Relaxed structures from a DFT study of Fe on Al's site in GaAlAs2 (P-4m2)

They can include metastable forms and reference structures, such as a clean host or a free molecule. Learned potentials proposed many of the starting structures, and made any amorphous part.

A periodic cell (Al11As24FeGa12, charge +1, net moment 4 μB), relaxed in HSE06:
48
Lattice="-4.0142 -8.0284 -5.6691 4.0142 -8.0284 5.6691 -8.0284 4.0142 5.6691" pbc="T T T"
Al -6.025 -6.022 -2.844
Fe -2.007 -6.016 -2.832
As -2.008 -12.035 -1.42
As -6.024 -8.024 -1.424
As -2.01 -8.007 -1.406
As -6.025 -4.015 -1.423
As -2.012 -4.026 -1.402
Ga -4.027 -8.026 0.005
Ga -8.03 -4.015 -0.011
Ga -4.029 -4.013 0.005
As 0.015 -14.049 1.444
As -4.012 -10.041 1.424
As -0.005 -10.044 1.425
As -8.024 -6.017 1.422
As -4.019 -6.021 1.431
As 0 -6.019 1.432
As -8.05 -2.007 1.445
As -4.013 -2 1.43
As -0.005 -1.992 1.427
Al -6.021 -10.032 2.828
Al -2.008 -10.033 2.834
Al -10.031 -6.006 2.812
Al -6.024 -6.019 2.839
Al -2.011 -6.017 2.835
Al -6.025 -2.01 2.83
Al -2.009 -2.007 2.838
As -6.02 -12.041 4.244
As -6.022 -8.033 4.247
As -2.008 -8.028 4.245
As -6.023 -4.013 4.25
As -2.009 -4.014 4.248
As -6.02 0.001 4.247
As 2.004 -8.037 4.251
Ga -8.025 -8.026 5.658
Ga -4.014 -8.029 5.658
Ga -0.004 -8.031 5.664
Ga -8.019 -4.01 5.671
Ga -4.014 -4.012 5.664
Ga -0.002 -4.012 5.662
Ga -8.017 0 5.668
Ga -4.014 -0.002 5.662
As -4.006 -6.027 7.089
As -0.002 -6.022 7.087
As -4.014 -2.008 7.092
Al -6.015 -6.032 8.477
Al -2.003 -6.023 8.499
Al -6.017 -2.006 8.494
Ga -4.009 -4.013 11.322

A periodic cell (Al11As24FeGa12, net moment 5 μB), relaxed in HSE06:
48
Lattice="-4.0142 -8.0284 -5.6691 4.0142 -8.0284 5.6691 -8.0284 4.0142 5.6691" pbc="T T T"
Al -6.021 -6.022 -2.842
Fe -2.005 -6.017 -2.828
As -2.009 -12.039 -1.427
As -6.024 -8.025 -1.427
As -2.01 -8.023 -1.423
As -6.023 -4.018 -1.428
As -2.009 -4.015 -1.42
Ga -0.002 -12.045 0.002
Ga -4.019 -8.034 0.004
Ga -0.003 -8.031 0.001
Ga -8.027 -4.01 0.001
Ga -4.018 -4.007 0.003
Ga 0 -4.006 0.002
As 0.012 -14.05 1.433
As -4.015 -10.039 1.427
As -0.001 -10.04 1.422
As -8.028 -6.02 1.418
As -4.014 -6.021 1.417
As 0.002 -6.018 1.419
As -8.039 -2.005 1.432
As -4.011 -2.003 1.427
As 0.002 -1.996 1.422
Al -6.023 -10.035 2.84
Al -2.005 -10.036 2.838
Al -10.033 -6.014 2.831
Al -6.021 -6.02 2.833
Al -2.006 -6.017 2.83
Al 2.006 -6.02 2.832
Al -6.024 -2.007 2.833
Al -2.002 -2.005 2.837
As -6.023 -12.044 4.247
As -6.023 -8.026 4.245
As -2.006 -8.024 4.24
As 2.002 -8.03 4.243
As -6.024 -4.015 4.243
As -2.007 -4.014 4.243
As -6.023 0 4.244
Ga -4.012 -8.031 5.667
Ga -0.002 -8.029 5.671
Ga 4.011 -8.023 5.668
Ga -4.015 -4.014 5.668
Ga 0 -4.013 5.67
Ga -4.015 -0.001 5.668
As -4.015 -6.024 7.087
As -0.006 -6.022 7.089
As -4.014 -2.008 7.091
Al -6.02 -6.025 8.5
Al -2.011 -6.021 8.505

A periodic cell (Al11As24FeGa12, charge -1, net moment 4 μB), relaxed in HSE06:
48
Lattice="-4.0142 -8.0284 -5.6691 4.0142 -8.0284 5.6691 -8.0284 4.0142 5.6691" pbc="T T T"
Al -6.006 -6.026 -2.865
Al -2.002 -10.014 -2.812
Fe -2.004 -6.017 -2.826
As -2.015 -12.041 -1.438
As -6.014 -8.017 -1.416
As -2.007 -8.029 -1.413
As -6.006 -4.03 -1.436
As -2.002 -4.01 -1.409
Ga -0.021 -16.032 0.003
Ga -0.019 -12.07 0.005
Ga -0.027 -8.051 0.005
Ga -3.989 -8.046 0.006
Ga -8.005 -3.991 -0.003
Ga -3.991 -3.99 -0.002
Ga -0.025 -3.981 0.011
As 0.006 -14.054 1.416
As 0.011 -10.056 1.425
As -4.024 -10.048 1.44
As -8.03 -6.012 1.419
As -4.019 -6.015 1.415
As 0.005 -6.017 1.409
As -8.028 -2.007 1.411
As -4.011 -1.995 1.44
As 0.012 -1.981 1.435
Al -1.996 -10.047 2.834
Al -6.021 -6.019 2.836
Al -2.003 -6.014 2.818
Al 2.001 -6.018 2.828
Al -6.039 -2 2.819
Al -1.997 -1.992 2.84
Al 2.005 -10.054 2.857
Al -6.029 -10.042 2.853
As -6.026 -8.025 4.249
As -1.997 -8.022 4.222
As 1.999 -8.026 4.228
As -6.036 -4.008 4.244
As -2.011 -4.011 4.241
As -6.038 0 4.249
As -6.025 -12.053 4.254
Ga -3.995 -8.053 5.665
Ga 0.001 -8.031 5.666
Ga -4.025 -4.022 5.668
Ga 0 -4.015 5.67
Ga -4.02 0.009 5.665
As -4.024 -6.033 7.087
As -0.012 -6.025 7.09
As -4.013 -2.007 7.085
Al -2.019 -6.022 8.506

A periodic cell (Al11As24FeGa12, charge -2, net moment 3 μB), relaxed in HSE06:
48
Lattice="-4.0142 -8.0284 -5.6691 4.0142 -8.0284 5.6691 -8.0284 4.0142 5.6691" pbc="T T T"
Al -5.992 -6.025 -2.884
Al -2.003 -10 -2.785
As -2.018 -12.045 -1.439
As -6.01 -8.012 -1.415
As -2.007 -7.987 -1.448
As -1.996 -4.053 -1.448
As -6 -4.037 -1.437
Ga -0.027 -16.013 0.02
Ga -0.025 -12.098 0.023
Ga -3.959 -8.051 -0.007
Ga -0.055 -8.065 -0.013
Ga -8.033 -8.009 -0.007
Ga -7.99 -3.965 0.017
Ga -3.958 -3.983 -0.022
Ga -0.052 -3.971 -0.006
As 0.039 -14.059 1.446
As -4.027 -10.051 1.446
As 0.016 -10.062 1.425
As -8.034 -6.009 1.426
As -4.019 -6.013 1.407
As 0.002 -6.018 1.391
As -4.002 -1.992 1.441
As 0.025 -1.981 1.435
As -8.062 -2.006 1.45
Al -1.989 -10.055 2.833
Al -6.018 -6.022 2.836
Al -2 -6.013 2.808
Al 1.987 -6.019 2.826
Fe -10.034 -2.004 2.832
Al -6.046 -1.995 2.798
Al -1.985 -1.982 2.836
Al 1.998 -10.07 2.882
Al -6.032 -10.044 2.86
As -1.999 -8.019 4.215
As 1.998 -8.025 4.223
As -6.038 -4.004 4.24
As -2.012 -4.008 4.239
As -6.04 0 4.249
As -6.023 -12.05 4.267
As -6.025 -8.026 4.256
Ga -3.988 -8.079 5.685
Ga 0.001 -8.03 5.663
Ga -4.031 -4.024 5.668
Ga 0 -4.019 5.673
As -4.036 -6.032 7.09
As -0.023 -6.027 7.098
As -4.018 -2.003 7.086
Al -2.031 -6.017 8.513

A periodic cell (Al11As24FeGa12, charge -3, net moment 2 μB), relaxed in HSE06 with forces of up to 0.10 eV/Å left:
48
Lattice="-4.0142 -8.0284 -5.6691 4.0142 -8.0284 5.6691 -8.0284 4.0142 5.6691" pbc="T T T"
Al -5.999 -6.034 -2.886
Al -2.006 -9.992 -2.782
Fe -2.011 -6.019 -2.835
As -2.015 -12.049 -1.449
As -5.999 -8.013 -1.417
As -2.01 -7.989 -1.433
As -5.996 -4.038 -1.444
As -1.996 -4.047 -1.438
Ga -0.029 -16.013 0.018
Ga -0.018 -12.099 0.02
Ga -4.014 -12.041 0.009
Ga -3.957 -8.051 0.013
Ga -0.056 -8.072 -0.002
Ga -8.013 -8.004 0.012
Ga -7.988 -3.957 0.013
Ga -3.959 -3.986 -0.007
Ga -0.043 -3.964 -0.001
As 0.028 -14.062 1.43
As 0.014 -10.067 1.428
As -4.034 -10.05 1.437
As -8.039 -5.995 1.424
As -4.02 -6.012 1.4
As -0.008 -6.016 1.372
As -8.056 -2.013 1.44
As -4.013 -1.997 1.436
As 0.022 -1.976 1.438
Al -2 -10.05 2.837
Al -6.019 -6.02 2.838
Al -2.001 -6.015 2.81
Al 1.98 -6.021 2.812
Al -6.048 -1.991 2.807
Al -1.995 -1.978 2.84
Al 2.001 -10.072 2.88
Al -6.034 -10.044 2.86
As -1.993 -8.018 4.216
As 1.997 -8.022 4.216
As -6.041 -4.003 4.242
As -2.012 -4.009 4.232
As -6.026 -12.053 4.26
As -6.015 -8.027 4.252
As -6.027 0.001 4.259
Ga -3.973 -8.09 5.691
Ga 0.005 -8.033 5.678
Ga -4.029 -4.024 5.676
As -4.035 -6.037 7.081
As -0.029 -6.025 7.082
As -4.02 -2.005 7.078
Al -2.031 -6.025 8.513

A periodic cell (Al11As24FeGa12, charge +1, net moment 2 μB), relaxed in HSE06:
48
Lattice="-4.0142 -8.0284 -5.6691 4.0142 -8.0284 5.6691 -8.0284 4.0142 5.6691" pbc="T T T"
Al -6.049 -6.018 -2.846
Fe -2.015 -6.026 -2.843
As -2.013 -12.041 -1.42
As -6.023 -8.033 -1.446
As -1.993 -8.04 -1.428
As -6.038 -4 -1.422
As -2.003 -4.017 -1.426
Ga -0.01 -16.043 0.008
Ga -0.01 -12.038 0.001
Ga -4.024 -8.017 -0.022
Ga -8.043 -4.014 0.018
Ga -4.027 -4.031 -0.017
As -4.023 -10.032 1.406
As -0.015 -10.039 1.429
As -8.009 -6.03 1.42
As -4.013 -6.028 1.42
As -0.004 -6.028 1.422
As -3.998 -2.009 1.405
As 0.009 -2.004 1.409
As -0.008 -14.034 1.461
As -8.016 -2.008 1.47
Al -6.02 -10.025 2.837
Al -2.029 -10.018 2.832
Al -10.022 -6.029 2.803
Al -6.014 -6.03 2.847
Al -2.009 -6.017 2.835
Al -5.992 -2.017 2.832
Al -1.996 -2.016 2.817
As -6.006 -4.021 4.249
As -2.006 -4.009 4.237
As -6.004 -0.001 4.244
As -6.029 -12.025 4.265
As -6.017 -8.037 4.271
As -2.019 -8.027 4.256
As 1.995 -8.021 4.26
Ga -8.013 -0.015 5.647
Ga -4.018 -8.022 5.696
Ga -0.013 -8.019 5.672
Ga -8.019 -4.012 5.653
Ga -4.002 -4.011 5.668
Ga -0.008 -4.013 5.662
Ga -3.999 -0.011 5.664
As -4.013 -6.012 7.107
As -0.023 -6.014 7.097
As -4.009 -2.011 7.092
Al -6.028 -6.009 8.485
Al -2.014 -6.011 8.522
Al -6.02 -2.005 8.488

A periodic cell (Al11As24FeGa12, net moment 5 μB), relaxed in DD-RSH-CAM:
48
Lattice="-4.0142 -8.0284 -5.6691 4.0142 -8.0284 5.6691 -8.0284 4.0142 5.6691" pbc="T T T"
Al -6.036 -6.023 -2.841
Fe -2.004 -6.017 -2.83
As -2.011 -12.044 -1.433
As -6.023 -8.024 -1.431
As -2.011 -8.047 -1.413
As -6.022 -4.019 -1.436
As -2.007 -3.992 -1.41
Ga -0.006 -12.04 -0.003
Ga -4.023 -8.039 0.012
Ga 0.003 -8.032 0.006
Ga -8.023 -4.019 -0.004
Ga -4.022 -4.002 0.007
Ga 0.005 -4.005 0.01
As -0.019 -14.051 1.422
As -4.016 -10.044 1.438
As 0.002 -10.039 1.427
As -8.028 -6.024 1.426
As -4.015 -6.019 1.42
As 0.001 -6.021 1.427
As -8.009 -2.004 1.416
As -4.006 -2.002 1.437
As 0.004 -1.994 1.427
Al -6.025 -10.036 2.84
Al -2.002 -10.036 2.838
Al 2.008 -10.029 2.834
Al -10.034 -6.025 2.834
Al -6.019 -6.019 2.833
Al -2.009 -6.017 2.83
Al -6.014 -2.007 2.836
Al -1.998 -2.004 2.84
As -6.021 -12.044 4.241
As -6.026 -8.025 4.237
As -2.001 -8.024 4.232
As 1.998 -8.023 4.235
As -6.02 -4.015 4.24
As -2.009 -4.014 4.236
As -6.025 0.001 4.239
Ga -4.009 -8.023 5.658
Ga -0.001 -8.03 5.672
Ga 4.006 -8.026 5.661
Ga -4.013 -4.016 5.67
Ga -0.002 -4.011 5.668
Ga -4.016 0 5.667
As -4.016 -6.024 7.095
As -0.013 -6.019 7.089
As -4.014 -2.006 7.092
Al -2.01 -6.021 8.506
Al -6.02 -2.005 8.499

A periodic cell (Al11As24FeGa12, charge -1, net moment 4 μB), relaxed in DD-RSH-CAM:
48
Lattice="-4.0142 -8.0284 -5.6691 4.0142 -8.0284 5.6691 -8.0284 4.0142 5.6691" pbc="T T T"
Al -6.024 -6.028 -2.868
Al -2.002 -10.029 -2.81
Fe -2.003 -6.018 -2.827
As -2.019 -12.049 -1.443
As -2.008 -8.067 -1.394
As -6.013 -8.016 -1.419
As -6.004 -4.033 -1.446
As -2 -3.973 -1.391
Ga -0.025 -12.065 -0.002
Ga -3.996 -8.054 0.017
Ga -0.019 -8.055 0.011
Ga -7.999 -4.001 -0.009
Ga -3.997 -3.982 0.004
Ga -0.018 -3.978 0.02
As -0.033 -14.055 1.398
As 0.013 -10.057 1.431
As -8.029 -6.017 1.427
As -4.021 -6.013 1.417
As 0.005 -6.019 1.415
As -7.99 -2.005 1.389
As 0.015 -1.976 1.441
As -4.026 -10.055 1.454
As -4.002 -1.992 1.451
Al -1.993 -10.047 2.834
Al -6.02 -6.017 2.836
Al -2.005 -6.013 2.816
Al -6.026 -2 2.82
Al -1.99 -1.99 2.844
Al -6.033 -10.043 2.856
Al 2.005 -10.04 2.86
As -6.023 -12.054 4.25
As -6.028 -8.023 4.242
As -1.991 -8.02 4.212
As 1.992 -8.017 4.221
As -6.032 -4.008 4.241
As -2.013 -4.011 4.235
As -6.039 0 4.245
Ga -3.989 -8.043 5.654
Ga 0.001 -8.032 5.667
Ga 3.988 -8.008 5.662
Ga -4.023 -4.023 5.669
Ga -0.003 -4.013 5.668
Ga -4.02 0.01 5.663
As -4.026 -6.033 7.094
As -0.024 -6.022 7.089
As -4.012 -2.005 7.087
Al -2.021 -6.023 8.507
Al -6.026 -2.003 8.492

A periodic cell (Al11As24FeGa12, charge -2, net moment 3 μB), relaxed in DD-RSH-CAM:
48
Lattice="-4.0142 -8.0284 -5.6691 4.0142 -8.0284 5.6691 -8.0284 4.0142 5.6691" pbc="T T T"
Ga -4.032 -8.008 -5.643
Al -6.028 -6.037 -2.881
Al -1.997 -10.01 -2.807
Fe -2.01 -6.022 -2.829
As -2.034 -12.048 -1.47
As -6.021 -4.037 -1.458
As -1.983 -8.063 -1.394
As -5.993 -8.019 -1.429
As -2.012 -3.968 -1.409
Ga -0.032 -12.066 -0.012
Ga -3.963 -8.051 0.026
Ga -0.008 -8.063 0.031
Ga -8.005 -8.02 0.003
Ga -8.005 -3.995 0.006
Ga -4.007 -3.985 -0.005
Ga -0.021 -3.976 0.004
As -0.046 -14.038 1.401
As -4.037 -10.063 1.45
As 0.003 -10.072 1.439
As -8.034 -6.012 1.431
As -4.017 -6.004 1.415
As -0.002 -6.01 1.399
As -7.99 -2.017 1.411
As -4.009 -2.001 1.448
As 0.024 -1.989 1.446
Al -2.002 -10.042 2.829
Al -6.014 -6.015 2.829
Al -1.996 -6.017 2.808
Al 1.993 -6.036 2.817
Al -6.018 -2.006 2.82
Al -1.985 -1.988 2.828
Al -6.032 -10.053 2.853
Al 2.001 -10.031 2.854
As -6.021 -8.027 4.239
As -1.977 -8.018 4.216
As 2.012 -8.024 4.218
As -6.037 -4.012 4.239
As -2.024 -4.01 4.223
As -6.024 0.006 4.243
As -6.037 -12.05 4.263
Ga -3.972 -8.053 5.673
Ga 0.031 -8.024 5.684
Ga -4.03 -4.017 5.677
Ga -0.015 -4.019 5.666
As -4.042 -6.023 7.091
As -0.048 -6.011 7.106
As -4.023 -2.008 7.099
Al -2.041 -6.007 8.509

A periodic cell (Al11As24FeGa12, charge -3, net moment 2 μB), relaxed in DD-RSH-CAM:
48
Lattice="-4.0142 -8.0284 -5.6691 4.0142 -8.0284 5.6691 -8.0284 4.0142 5.6691" pbc="T T T"
Al -6.024 -6.032 -2.874
Al -2.006 -10.019 -2.816
Fe -2.018 -6.015 -2.819
As -2.023 -12.045 -1.461
As -5.999 -4.032 -1.453
As -1.992 -8.065 -1.401
As -6.01 -8.02 -1.432
As -1.995 -3.971 -1.399
Ga -0.018 -16.026 0.007
Ga -4.008 -12.051 0.022
Ga -0.018 -12.075 0.002
Ga -0.006 -8.062 0.025
Ga -8.015 -8.014 0.017
Ga -3.98 -8.043 0.023
Ga -7.985 -3.989 0.012
Ga -3.981 -3.989 0.019
Ga -0.006 -3.979 0.029
As -0.045 -14.048 1.4
As -0.008 -10.071 1.429
As -4.046 -10.049 1.437
As -8.034 -6.006 1.431
As -4.017 -6.015 1.416
As -0.001 -6.022 1.401
As -8.004 -2.014 1.413
As -4.014 -1.99 1.441
As 0.008 -1.971 1.436
Al -6.037 -10.043 2.849
Al -2.013 -10.05 2.826
Al 1.993 -10.049 2.846
Al -6.013 -6.021 2.832
Al -1.995 -6.01 2.812
Al -6.025 -1.994 2.816
Al -1.995 -1.99 2.831
As -6.022 -12.05 4.247
As -6.018 -8.028 4.238
As -1.999 -8.022 4.205
As 1.996 -8.025 4.205
As -6.025 -4.007 4.231
As -2.003 -4.007 4.223
As -6.028 0.005 4.242
Ga -3.982 -8.058 5.685
Ga 0.006 -8.027 5.681
Ga -4.008 -4.02 5.683
As -4.043 -6.032 7.09
As -0.041 -6.029 7.101
As -4.023 -2.004 7.088
Al -2.035 -6.021 8.504
Al -6.03 -2.005 8.483

A periodic cell (Al11As24FeGa12, charge +1, net moment 2 μB), relaxed in DD-RSH-CAM:
48
Lattice="-4.0142 -8.0284 -5.6691 4.0142 -8.0284 5.6691 -8.0284 4.0142 5.6691" pbc="T T T"
Al -6.067 -6.021 -2.852
As -6.021 -8.034 -1.452
As -2.017 -12.045 -1.43
As -1.989 -8.094 -1.408
As -6.033 -4.004 -1.43
As -2.009 -3.966 -1.408
Ga -0.011 -16.042 0.008
Ga -0.016 -12.039 -0.005
Ga -4.022 -8.019 -0.021
Ga -8.038 -4.015 0.01
Ga -4.026 -4.027 -0.011
As -0.059 -14.029 1.444
As -4.026 -10.033 1.413
As -0.014 -10.05 1.443
As -8.006 -6.031 1.421
As -4.008 -6.029 1.429
As -0.004 -6.025 1.421
As -7.951 -2.013 1.447
As -3.983 -2.001 1.412
As 0.016 -2.001 1.417
Al -6.022 -10.027 2.839
Al -2.032 -10.018 2.833
Al 1.997 -10.011 2.826
Al -10.018 -6.038 2.804
Al -6.012 -6.031 2.843
Al -2.003 -6.014 2.833
Fe -10.037 -2.018 2.818
Al -5.97 -2.015 2.834
Al -1.986 -2.015 2.817
As -2.022 -8.023 4.249
As -6.01 -4.024 4.243
As -2.006 -4.008 4.234
As -6.004 0.001 4.243
As -6.031 -12.025 4.26
As -6.019 -8.037 4.262
As 1.997 -8.01 4.254
Ga -8.015 -0.009 5.649
Ga -4.02 -8.022 5.694
Ga -0.014 -8.014 5.67
Ga -8.02 -4.022 5.663
Ga -4.004 -4.012 5.667
Ga -0.009 -4.015 5.664
Ga -3.996 -0.013 5.664
As -4.022 -6.012 7.111
As -0.045 -6.014 7.109
As -4.01 -2.012 7.1
Al -2.031 -6.01 8.524
Al -6.024 -2.003 8.485

A periodic cell (Al11As24FeGa12, charge +1, net moment 4 μB), relaxed in DD-RSH-CAM:
48
Lattice="-4.0142 -8.0284 -5.6691 4.0142 -8.0284 5.6691 -8.0284 4.0142 5.6691" pbc="T T T"
Al -6.03 -6.02 -2.841
Fe -2.006 -6.018 -2.83
As -2.014 -12.037 -1.429
As -6.022 -8.027 -1.428
As -2.007 -8.039 -1.406
As -6.022 -4.012 -1.429
As -2.009 -4 -1.403
Ga -4.023 -8.029 0.002
Ga -8.025 -4.015 -0.011
Ga -4.025 -4.013 0.003
As -0.009 -14.049 1.435
As -4.021 -10.04 1.43
As -0.01 -10.045 1.432
As -8.019 -6.019 1.43
As -4.012 -6.023 1.438
As 0.003 -6.02 1.434
As -8.02 -2.007 1.436
As -4.015 -1.999 1.43
As -0.004 -1.996 1.433
Al -6.021 -10.034 2.835
Al -2.016 -10.032 2.829
Al -10.03 -6.016 2.814
Al -6.017 -6.022 2.836
Al -2.003 -6.018 2.831
Al -6.013 -2.007 2.835
Al -2.009 -2.007 2.83
As -6.023 -12.043 4.244
As -6.022 -8.03 4.246
As -2.012 -8.027 4.239
As 2.002 -8.032 4.241
As -6.021 -4.015 4.245
As -2.01 -4.013 4.241
As -6.017 0.003 4.246
Ga -8.034 -8.026 5.654
Ga -4.012 -8.026 5.661
Ga -0.007 -8.025 5.659
Ga -8.019 -4.017 5.67
Ga -4.013 -4.011 5.664
Ga -0.005 -4.014 5.661
Ga -8.016 0.004 5.668
Ga -4.009 -0.003 5.665
As -4.013 -6.021 7.099
As -0.006 -6.021 7.099
As -4.012 -2.009 7.104
Al -6.024 -6.023 8.483
Al -2.008 -6.021 8.501
Al -6.019 -2.006 8.495
Ga -4.017 -4.013 11.323
